First-principles data

We ran B3LYP-D4/C-PCM on the first transition state in the aqueous cleavage of the Ta-N bond of TaO(OH)2-NHTaO(OH)2 (a cluster model of the oxidised surface of a nitride of Ta) by HO2⁻ (keeping its O-O bond) (3 further explicit waters, etchant at 1 mol/L, a path on which the metal first binds the new group; at this point: Ta-O forms) and found that its r(Ta–N_leaving) is 2.199 Å, its absolute value of the imaginary frequency is 70 cm^-1, its tantalum–oxygen separation along the forming bond is 3.285 Å and its angle between the forming bond and the leaving-group bond is 87 deg.
When the product complex of the gas-phase protolysis Ta(N(CH3)2)5 + CH3CH(CH3)OH → Ta(CH3CH(CH3)O)(N(CH3)2)4 + HN(CH3)2 (singlet) is calculated with ωB97X-D3(BJ), the interatomic distance R(Ta-N) for the bond cleaved during the reaction is 2.46 Å, the Mayer bond order for the tantalum–nitrogen bond that undergoes cleavage in the reaction is 0.31, the interatomic distance R(H-O) for the bond cleaved during the reaction is 2.21 Å, the Mayer bond order for the hydrogen–oxygen bond that undergoes cleavage in the reaction is 0.00, the distance between the Ta and O atoms that become bonded in the reaction is 1.98 Å and the Ta-O Mayer bond order (bond formed by the reaction) is 0.93.